formula  symmetry  case  functional  result
triclinic Cd15TaO8Te8  P1, #1  -  r2SCAN  volume 24.3 Å³ per atom
monoclinic La3Pd4In7  C2/m, #12  (001)-oriented surface  r2SCAN+rVV10  work function 3.97 eV
monoclinic Cu8Mg4Ge4PTe15  Cm, #8  -  HSEsol  net moment 0.00 μB per atom
Ga27As26N  P1  Ta on Ga's site  the study of a defect in HSE06 (with r2SCAN's lattice and size correction)  defect's donor level by HSE06, below the conduction-band bottom 0.43 eV; defect's acceptor level by HSE06, above the valence-band top 0.83 eV; defect's deepest level by HSE06, from the nearer band edge 0.43 eV
Nb4AlC3 MAX phase  -  (10-10)-oriented surface  RPBE  adsorption energy of O by RPBE -1.808 eV
tetragonal PuNi2Si2  I4/mmm, #139  -  r2SCAN+rVV10  largest atomic moment 4.77 μB; magnetisation 0.00 T; size of the spin polarisation at Fermi level 0.00 %; lead of parallel spins over the best other order -53 meV per magnetic atom
Sr3CuGe2  Pnma  (101) surface  r2SCAN+rVV10  work function 2.35 eV
orthorhombic ordered Sr0.5Ca0.5O  Pnma, #62  (111)-oriented surface  r2SCAN  surface energy 1.00 J/m²